Computed values

diamond cubic Si (space group Fd-3m), Au on Si's site next to interstitial Cr, net spin 2 μB at charge +1 and 3 μB at charge 0 / HISS (remark: may be a broken-symmetry spin state; from an extrapolated curve; such barriers missed their lab check, and real ones can be far lower) / classical e⁻ capture barrier (CCD curve crossing, q$_{initial}$ = +1) 2.47 eV / classical hole-capture energy barrier from the crossing of the configuration-coordinate curves, initial charge 0 0.22 eV
monoclinic HfO2 (space group P21/c), interstitial Ni, net spin 1 μB at charge -1 and 0 μB at charge -2 / HSE06 (remark: one charge is never the lowest (negative U); a lower electronic state was found; one vibration describes it poorly; such barriers missed their lab check, and real ones can be far lower) / classical e⁻ capture barrier (CCD curve crossing, q$_{initial}$ = -1) 0.26 eV / ΔE$_{b}$ for e⁻ capture (Marcus), initial charge state -1 0.14 eV